DFT results

* W3Mo (space group #10): DFT-r2SCAN optical reflectivity R at 450 nm 53 %, optical reflectivity R at 550 nm 57 %, optical reflectivity R at 633 nm 56 %, optical reflectivity R at 650 nm 56 %